* Hf3Al4C6 (No. 166), neutral point defect O_i, 52 atoms/cell: r²SCAN electronic DOS in a window of about ±0.4 eV centered on the Fermi energy 0.122 states/eV per atom